First-principles data

Q: What does GGA-PBEsol give for Cd(Ga) in Sc2GaN3 (No. 164) (1 out of 4) (remark: doubtful)?
A: The total spin magnetic moment of the cell is 0.289 μ_B and the highest spin magnetic moment among all atomic sites is 0.027 μ_B.

Q: What does r²SCAN give for Pb substituting for Al (6-fold site) in Al2O3 (R3m) (1 in 14)?
A: The total spin magnetic moment of the cell is 1 μ_B and the highest spin magnetic moment among all atomic sites is 0.172 μ_B.

Q: What does DFT-LDA give for V(Se)^× in HfSSe (No. 164) (24 atoms per supercell) (remark: doubtful: the moment doesn't fit the electron count, so bands are partly filled on this k-mesh)?
A: The total spin magnetic moment of the cell is 1.452 μ_B and the highest spin magnetic moment among all atomic sites is 0.173 μ_B.

Q: What does r²SCAN give for Ba(Cs) in Cs2MnTe2 (No. 15) (1 out of 12) (remark: doubtful)?
A: The total spin magnetic moment of the cell is 0.000 μ_B and the highest spin magnetic moment among all atomic sites is 4.345 μ_B.

Q: What does DFT-LDA give for V(Ni)^× in CdNiO2 (No. 166) (32 atoms per supercell) (remark: doubtful: the moment doesn't fit the electron count, so bands are partly filled on this k-mesh)?
A: The total spin magnetic moment of the cell is 2.608 μ_B and the highest spin magnetic moment among all atomic sites is 1.386 μ_B.

Task: estimate the SCAN result for a neutral Na-on-Nb antisite in Na2TaNbO6 (R-3) (40-atom cell).
Answer: total spin magnetic moment of the cell 4 μ_B and highest spin magnetic moment among all atomic sites 0.406 μ_B

Task: estimate the DFT-LDA result for Ge(i)^× in Ge2InSbSe5 (No. 156) (36 atoms per supercell) (remark: doubtful).
Answer: total spin magnetic moment of the cell 0.000 μ_B

Task: estimate the GGA-PBEsol result for Fe(Co) (site 2 of 3) in Li4Co3OF8 (No. 8) (1 out of 9).
Answer: total spin magnetic moment of the cell 28 μ_B and highest spin magnetic moment among all atomic sites 3.474 μ_B

Task: estimate the GGA-PBE result for Pb(In) (next to 1 As and 3 P) in In2AlPAs2 (No. 156) (1 out of 8) (remark: doubtful: the moment doesn't fit the electron count, so bands are partly filled on this k-mesh).
Answer: total spin magnetic moment of the cell 0.666 μ_B and highest spin magnetic moment among all atomic sites 0.074 μ_B

Q: What does GGA-PBEsol give for V(In)^× in ordered In0.25Ga0.75P (No. 160) (32 atoms per supercell) (remark: doubtful)?
A: The total spin magnetic moment of the cell is 0.185 μ_B and the highest spin magnetic moment among all atomic sites is 0.050 μ_B.

Task: estimate the BLYP result for a neutral W-on-Ba antisite in Ba2SrWO6 (R-3) (30-atom cell).
Answer: total spin magnetic moment of the cell 2 μ_B and highest spin magnetic moment among all atomic sites 1.357 μ_B

Task: estimate the r2SCAN+rVV10 result for Ti(Nb) in NbV2MoO6 (No. 146) (1 out of 4) (remark: doubtful).
Answer: total spin magnetic moment of the cell 11 μ_B and highest spin magnetic moment among all atomic sites 1.987 μ_B

Task: estimate the MS2 result for V(Co)^× (6-fold site) in cubic Co3O4 (28 atoms per supercell).
Answer: total spin magnetic moment of the cell 3 μ_B and highest spin magnetic moment among all atomic sites 2.676 μ_B

Q: What does r²SCAN give for Y(Zr) in ordered Hf0.5Zr0.5O2 (No. 119) (with 20% yttrium)?
A: The total spin magnetic moment of the cell is 1 μ_B and the highest spin magnetic moment among all atomic sites is 0.145 μ_B.

Task: estimate the r²SCAN result for I substituting for Se in antifluorite Li2Se (Fm-3m) (1 in 16) (remark: doubtful).
Answer: total spin magnetic moment of the cell 0.109 μ_B and highest spin magnetic moment among all atomic sites 0.001 μ_B

Task: estimate the AM05 result for I(Se) in Cu2ZnSnSe4 (No. 121) (1 out of 20) (remark: doubtful).
Answer: total spin magnetic moment of the cell 0.248 μ_B and highest spin magnetic moment among all atomic sites 0.034 μ_B